DFT results

(010) surface of fluorinated β-Ga<sub>2</sub>O<sub>3</sub>, 11.6 F atoms/nm², reaction Ga* + TMEDA(g) → Ga(TMEDA)* (TMEDA = tetramethylethylenediamine) at a top Ga atom (originally bonded to 3 F and 2 O), 1.37 nm² cell by rev-vdW-DF2//r2SCAN+rVV10 (remark: not checked against measurements; the surface is metastable, as it has a lower form) → ΔE of ligand uptake -2.39 eV
prereaction complex for the ligand exchange SnCl<sub>2</sub>(g) + Zn(C<sub>2</sub>H<sub>5</sub>)<sub>2</sub>(g) → Sn(C<sub>2</sub>H<sub>5</sub>)Cl(g) + Zn(C<sub>2</sub>H<sub>5</sub>)Cl(g), singlet by PBE0-D3(BJ)//ωB97X-D3(BJ) (remark: not checked against measurements) → H(298 K) − ΣH(free reactants, 298 K) -37.7 kJ/mol
titanium–tungsten neutral-atom pair in isolation, lowest electronic state found, relative to the separate atoms by scalar-relativistic r2SCAN (remark: not checked against measurements; r2SCAN's free Ti atom has a configuration that isn't the lowest in CCSD(T); lacks spin-orbit coupling, which matters here) → E<sub>int</sub> at R = 1.6 Å 1.520 eV, E<sub>int</sub> at R = 1.8 Å -1.850 eV, E<sub>int</sub> at R = 2 Å -2.492 eV
Sn(NMe2)4 adsorbed on hydroxylated monoclinic HfO2(-111), with 2.3 terminal OH, 2.3 bridging OH and 2.3 H2O per nm², coverage 0.76 per nm², reacted: SnC8H25N4 (with H from the surface, on Hf and O) by ωB97M-V//r2SCAN+rVV10 (remark: not checked against measurements; other products may be lower) → reaction energy for chemisorption from the gas, with reaction at the surface (negative = exothermic) -2.83 eV
gas-phase reaction SiMe3(NHEt) → SiMe3(NH2) + C2H4 by r2SCAN-D4//PBE0-D3(BJ) (remark: not checked against measurements) → reaction enthalpy at 298 K 69.6 kJ/mol
near-interface regular Ga–O bond, a-Al<sub>2</sub>O<sub>3</sub> on a-In<sub>3</sub>GaZn<sub>2</sub>O<sub>8</sub>, 0.4 Å into the amorphous Al2O3 from interface 1, total charge 0, reaction: Ga-O + NH3 → Ga-NH2 + H-O by r2SCAN+rVV10 (remark: one path at one site in one model; the products have a lower arrangement; not checked against measurements) → energy of reaction (final minus initial state) 1.48 eV
geminally hydroxylated α-quartz SiO<sub>2</sub>(0001) (9.7 silanols per nm²) after 0.7 OH per nm² have been replaced with Cl, reaction OH(surface) + HCl(g) → Cl(surface) + H2O(g), 1.44 nm² cell by HSE06//r2SCAN+rVV10 (remark: not checked against measurements) → mean energy change of the reaction on going from zero to this coverage 0.50 eV
gas-phase reaction Si(NMe2)(OMe)3 → Si(OMe)3 + NMe2 by ωB97M-V//PBE0-D3(BJ) (remark: not checked against measurements) → bond dissociation enthalpy (BDE) at 298 K 435.6 kJ/mol, ΔG<sub>rxn</sub> at 298 K and 1 bar 378 kJ/mol, ΔG<sub>rxn</sub> at 500 K and 1 bar 338 kJ/mol, ΔG<sub>rxn</sub> at 700 K and 1 bar 300 kJ/mol
MoSCl<sub>4</sub> → MoSCl<sub>3</sub> + Cl (gas phase) by CCSD(T)//ωB97X-D3(BJ) (remark: not checked against measurements; some of this molecule's thresholds have a large triples correction) → 0 K bond dissociation energy 2.16 eV
gas-phase bond cleavage in RuOBr<sub>3</sub>⁻ yielding RuOBr<sub>2</sub> + Br⁻ by ωB97M-V//ωB97X-D3(BJ) (remark: not checked against measurements; a ground state's spin is unsure) → energy of dissociation at 0 K 2.50 eV
interstitial O in amorphous In-Zn oxide (In:Zn = 1:5), charge -1, with O bonded to Zn at 1.97 Å, Zn at 2.02 Å, Zn at 2.13 Å, In at 2.21 Å by r2SCAN meta-GGA (remark: a learned potential made the glass) → net Bader charge of that oxygen atom -1.11 e
Σ3 (112) symmetric tilt grain boundary about the [1-10] axis in CsCl-type RuAl, with P substituting for Ru, 4.59 solute atoms per nm² by r2SCAN + Landauer transport (remark: this method missed its lab check on pure metals' clean boundaries; the solute changed the boundary's structure; may not be converged) → excess specific resistance relative to the clean boundary 1.51 fΩ m², specific resistance (resistance × area) 2.16 fΩ m², 1 − T̄ (T̄ = mean electron transmission probability) 74.7 %, area-normalized Landauer conductance 0.3455 ×10¹⁵ S/m²